First-principles data

Task: estimate the DFT-r2SCAN result for a Ga atom (bonded to 4 O; to 5 O without the defect; 1.75 Å from the defect) at an O vacancy (charge 0; the missing O was bonded to 2 In and 2 Ga; nearest metals Ga at 1.8 Å, In at 1.8 Å, Ga at 2.2 Å, In at 2.8 Å and Ga at 3.5 Å) in amorphous oxide of In and Ga in the atomic ratio 1:2 (remark: such values missed their lab check; a learned potential made the glass; includes a lasting rearrangement of the glass).
Answer: C_Q (e²qQ/h) of ⁷¹Ga -15.2 MHz and electric field gradient asymmetry parameter 0.84

Q: What does ωB97M-V//ωB97X-D3(BJ) give for the gas-phase ion-pair formation e⁻ + HfCpBr3 → HfBr3⁺ + Cp⁻ + e⁻ (remark: not checked against measurements)?
A: The thermochemical reaction threshold ΔE(0 K) is 10.42 eV.

Q: What does DFT-r2SCAN give for N_O in amorphous In-Zn oxide (In:Zn = 1:5) (O site originally coordinated by three Zn (1.90, 1.91, 1.92 Å) and one In (2.30 Å), E$_F$ at the CBM, referenced to ½N$_2$ and ½O$_2$) (remark: a learned potential made the glass; not checked against measurements, and a related check on crystals missed; a single hole may be bound too weakly; one site in one model; may include the glass's own relaxation)?
A: The energy of formation for charge state 0 is 4.52 eV.

Q: What does PBE0-D3(BJ)//ωB97X-D3(BJ) give for the gas-phase ion-pair formation e⁻ + AuCl(PMe3) → Au(PMe3)⁺ + Cl⁻ + e⁻ (remark: not checked against measurements)?
A: The thermochemical reaction threshold ΔE(0 K) is 6.69 eV.

Q: What does RPA@PBEsol//r2SCAN+rVV10 give for TiCl$_4$ on the fluorinated (001) surface of monoclinic HfO$_2$ carrying 7.6 bridging F atoms per nm² (0.95 intact molecules per nm²) (remark: not checked against measurements; one of several forms of this termination; the surface is metastable, as it has a lower form)?
A: The E$_{slab}$+ads − E$_{slab}$ − E$_{ads}$,free is -1.88 eV.

Q: What does HSE06//r2SCAN+rVV10 give for the reaction O(surface) + F2(g) → 2 F(surface) + 1/2 O2(g) on initially bare bixbyite-type In$_2$O$_3$(111) after O → 2 F exchange at 0.6 O sites per nm² (in-plane supercell area: 1.78 nm2) (remark: not checked against measurements)?
A: The average reaction energy from zero to this coverage is -5.24 eV.

Task: estimate the HISS result for a Si dangling bond (backed by three Si) near the interface of Si2N2O on Si(001) (1.0 Å into the Si from interface 2, total charge -1, reaction: Si-H → H in one of that atom's back bonds) (remark: one path at one site in one model; a carrier stays in the bands, so the reacting atoms have another charge; the same calculation in HSE06 missed its lab check).
Answer: forward activation energy 1.85 eV, reverse energy barrier 0.33 eV and ΔE = E$_{final}$ − E$_{initial}$ 1.52 eV

Task: estimate the harmonic transition-state theory on optB88-vdW//rev-vdW-DF2 result for N(CH$_3$)$_2$ loss from MoO(N(CH$_3$)$_2$)* to give MoO* + N(CH$_3$)$_2$* on molybdenum (111) (remark: the same calculation in rev-vdW-DF2 missed its lab check on barriers).
Answer: lg(k$_{fwd}$/s⁻¹) at 200 °C 6.9, lg(k$_{fwd}$/s⁻¹) at 300 °C 8.0, lg(k$_{fwd}$/s⁻¹) at 400 °C 8.8 and log10 k$_b$ (s⁻¹ per site, unit coverages) at 300 °C 10.3